crystal  system  theory  remark  result
conversion of Al(OH)2(NHAl(OH)2(H2O))(H2O) into Al(OH)2(NH2)(H2O) and AlF(OH)2(H2O) by reaction with HF in water  1 M undissociated species in pure water, implicit solvent only  ωB97M-V/C-PCM//B3LYP-D4  checked against only a few measurements  free-energy change ΔG from reactants to products at 25 °C -84.1 kJ mol⁻¹
the aqueous reaction HF + Zn(OH)(OSn(OH)3)(H2O)2 → Sn(OH)4 + ZnF(OH)(H2O)2  undissociated molecules at 1 mol/L in pure water, no explicit solvent  ωB97M-V/SMD//B3LYP-D4  checked against only a few measurements; the continuum hydrates HF too weakly  free-energy change ΔG from reactants to products at 25 °C -55.0 kJ mol⁻¹; electronic reaction energy -18.6 kJ mol⁻¹
formation of Si(OH)2(NH2)(SiH3) and H2O from SiH(OH)(NH2)(SiH3) and H2O2 in aqueous solution  1 M undissociated species in pure water, implicit solvent only  PBE0-D3(BJ)/SMD//B3LYP-D4  checked against only a few measurements  free-energy change ΔG from reactants to products at 25 °C -437.2 kJ mol⁻¹
the aqueous reaction Si(CH3)3(OSi(OH)3) + H3PO4 → Si(CH3)3(OP(O)(OH)2) + Si(OH)4  undissociated molecules at 1 mol/L in pure water, no explicit solvent  PBE0-D3(BJ)/SMD//B3LYP-D4  checked against only a few measurements  free-energy change ΔG from reactants to products at 25 °C -4.5 kJ mol⁻¹
the aqueous reaction HBr + In(OH)2(PH2)(H2O) → PH3 + InBr(OH)2(H2O)  undissociated molecules at 1 mol/L in pure water, no explicit solvent  ωB97M-V/SMD//B3LYP-D4  checked against only a few measurements  free-energy change ΔG from reactants to products at 25 °C -80.4 kJ mol⁻¹; electronic reaction energy -81.3 kJ mol⁻¹
aqueous-phase reaction of CH3COOH with Si(OH)(NH2)2(NHSiH3) to form Si(OH)(NH2)2(OC(O)(CH3)) and SiH3(NH2)  1 M undissociated species in pure water, implicit solvent only  r²SCAN-D4/SMD//B3LYP-D4  checked against only a few measurements  free-energy change ΔG from reactants to products at 25 °C -26.2 kJ mol⁻¹
aqueous-phase reaction of CH3COOH with Si(NH2)3(NHSiH3) to form Si(NH2)3(OC(O)(CH3)) and SiH3(NH2)  1 M undissociated species in pure water, implicit solvent only  ωB97M-V/C-PCM//B3LYP-D4  checked against only a few measurements  free-energy change ΔG from reactants to products at 25 °C -28.7 kJ mol⁻¹
the aqueous reaction HCl + Si2H6 → SiH3Cl + SiH4  undissociated molecules at 1 mol/L in pure water, no explicit solvent  LC-ωPBE-D3(BJ)/SMD//B3LYP-D4  checked against only a few measurements  free-energy change ΔG from reactants to products at 25 °C -77.2 kJ mol⁻¹
formation of SiCl(OH)(SiH3)2 and SiH4 from HCl and Si(OH)(SiH3)3 in aqueous solution  1 M undissociated species in pure water, implicit solvent only  LC-ωPBE-D3(BJ)/SMD//B3LYP-D4  checked against only a few measurements  free-energy change ΔG from reactants to products at 25 °C -92.4 kJ mol⁻¹
the aqueous reaction H2O2 + [Si(OH)3(OIn(OH)3)]⁻ → [In(OH)3(OOH)]⁻ + Si(OH)4  undissociated molecules at 1 mol/L in pure water, no explicit solvent  ωB97M-V/C-PCM//B3LYP-D4  checked against only a few measurements  free-energy change ΔG from reactants to products at 25 °C 26.7 kJ mol⁻¹
the aqueous reaction HF + H8N4Si2 (SMILES N[Si]1(N)N[SiH2]N1) → SiF(NH2)2(NHSiH2NH2)  undissociated molecules at 1 mol/L in pure water, no explicit solvent  DLPNO-CCSD(T)/CBS//B3LYP-D4 plus ωB97M-V/SMD solvation  checked against only a few measurements; the continuum hydrates HF too weakly  free-energy change ΔG from reactants to products at 25 °C -128.3 kJ mol⁻¹
formation of GeH4 and GeF(OH)(SiH3)2 from HF and Ge(OH)(GeH3)(SiH3)2 in aqueous solution  1 M undissociated species in pure water, implicit solvent only  ωB97M-V/C-PCM//B3LYP-D4  checked against only a few measurements  free-energy change ΔG from reactants to products at 25 °C -41.6 kJ mol⁻¹
the aqueous reaction HOOCCOOH + Si(OH)3(OAl(OH)2(H2O)) → Al(OH)2(OC(O)(C(O)(OH)))(H2O) + Si(OH)4  undissociated molecules at 1 mol/L in pure water, no explicit solvent  ωB97M-V/C-PCM//B3LYP-D4  checked against only a few measurements  free-energy change ΔG from reactants to products at 25 °C -3.0 kJ mol⁻¹
the aqueous reaction CH3C(O)OOH + GeH(SiH3)3 → CH3COOH + Ge(OH)(SiH3)3  undissociated molecules at 1 mol/L in pure water, no explicit solvent  ωB97M-V/C-PCM//B3LYP-D4  checked against only a few measurements  free-energy change ΔG from reactants to products at 25 °C -335.7 kJ mol⁻¹
conversion of In(OH)2(OInF(OH)(H2O))(H2O) into InF(OH)2(H2O) and In(OH)3(H2O) by reaction with H2O in water  1 M undissociated species in pure water, implicit solvent only  PBE0-D3(BJ)/SMD//B3LYP-D4  checked against only a few measurements  free-energy change ΔG from reactants to products at 25 °C 38.3 kJ mol⁻¹
formation of GeH4 and GeH2(NH2)(GeH3) from NH3 and GeH2(GeH3)2 in aqueous solution  1 M undissociated species in pure water, implicit solvent only  DLPNO-CCSD(T)/CBS//B3LYP-D4 plus ωB97M-V/SMD solvation  checked against only a few measurements  free-energy change ΔG from reactants to products at 25 °C 40.4 kJ mol⁻¹
formation of CH3COOH and GeHF2(OSiH3) from CH3C(O)OOH and GeHF2(SiH3) in aqueous solution  1 M undissociated species in pure water, implicit solvent only  r²SCAN-D4/SMD//B3LYP-D4  checked against only a few measurements  free-energy change ΔG from reactants to products at 25 °C -428.3 kJ mol⁻¹
the aqueous reaction H2O + Hf(NH2)3(NHHf(NH2)3) → Hf(NH2)4 + Hf(OH)(NH2)3  undissociated molecules at 1 mol/L in pure water, no explicit solvent  ωB97M-V/C-PCM//B3LYP-D4  checked against only a few measurements  free-energy change ΔG from reactants to products at 25 °C -37.5 kJ mol⁻¹
formation of InCl(OH)2(H2O) and SbH3 from HCl and In(OH)2(SbH2)(H2O) in aqueous solution  1 M undissociated species in pure water, implicit solvent only  ωB97M-V/C-PCM//B3LYP-D4  checked against only a few measurements  free-energy change ΔG from reactants to products at 25 °C -33.7 kJ mol⁻¹
the aqueous reaction H2O2 + Si(OH)3(N(SiH3)2) → Si(OH)3(OOH) + SiH3(NHSiH3)  undissociated molecules at 1 mol/L in pure water, no explicit solvent  r²SCAN-D4/SMD//B3LYP-D4  checked against only a few measurements  free-energy change ΔG from reactants to products at 25 °C -21.3 kJ mol⁻¹
formation of SiH(OH)3 and GeH4 from H2O and SiH(OH)2(GeH3) in aqueous solution  1 M undissociated species in pure water, implicit solvent only  LC-ωPBE-D3(BJ)/SMD//B3LYP-D4  checked against only a few measurements  free-energy change ΔG from reactants to products at 25 °C -104.4 kJ mol⁻¹
transformation of Sn(OH)3(OIn(OH)2(H2O)) into P(O)(OH)2(OIn(OH)2(H2O)) by aqueous H3PO4 with Sn(OH)4 as the by-product  1 M undissociated species in pure water, implicit solvent only  DLPNO-CCSD(T)/CBS//B3LYP-D4 plus ωB97M-V/SMD solvation  checked against only a few measurements  free-energy change ΔG from reactants to products at 25 °C -40.7 kJ mol⁻¹
the aqueous reaction HF + SiCl(OH)3 → HCl + SiF(OH)3  undissociated molecules at 1 mol/L in pure water, no explicit solvent  r²SCAN-D4/SMD//B3LYP-D4  checked against only a few measurements; the continuum hydrates HF too weakly  free-energy change ΔG from reactants to products at 25 °C -45.6 kJ mol⁻¹
the aqueous reaction HCl + Ti(OH)3(OTi(OH)3) → TiCl(OH)3 + Ti(OH)4  undissociated molecules at 1 mol/L in pure water, no explicit solvent  ωB97M-V/C-PCM//B3LYP-D4  checked against only a few measurements  free-energy change ΔG from reactants to products at 25 °C -19.4 kJ mol⁻¹